Simulation summary

- ordered Sn0.5Ge0.5S0.25Se0.75 [Pm]: r2SCAN+rVV10 volume per atom 24.9 A^3/atom
- Mn2NiZn [P4/mmm], uniaxial [100] strain of +1%: DFT (PBE) volume per atom 13.2 A^3/atom
- ordered In0.5Ga0.5Sb [Ima2]: DFT (PBEsol) volume per atom 31.6 A^3/atom
- Zr2MnCoSe2 [R3m], (0001) in-plane biaxial strain of -1%: MACE-MPA-0 (machine-learned potential) volume per atom 17.0 A^3/atom